First-principles data

V4GaC2 (Cmcm), In substituting for Ga, 1 in 6 by DFT (r2SCAN) -> DOS near E<sub>F</sub> (about ±0.4 eV) 0.614 states/eV per atom
iron(II,III) oxide (No. 141) by DFT (r2SCAN) -> DOS near E<sub>F</sub> (about ±0.4 eV) 0.477 states/eV per atom, near-E<sub>F</sub> spin polarization -99.90 %, maximum local spin moment 3.962 Bohr magnetons [observed: Fe3O4 (Fd-3m): ordered moment = 3.82 μB (single crystal, for Fe, 298 K, A (tetrahedral) site, 1.2% Ti, room temperature uncertain)]